First-principles data

r2SCAN+rVV10 gives 7.5 HBr nm⁻² on initially bare 4H-SiC(11-20) (1.07 nm² surface cell) (remark: this method missed its lab check on level shifts) a VBM of the upper half of the slab vs. vacuum of -6.50 eV and a vacuum-referenced CBM projected on the upper half of the slab of -3.37 eV.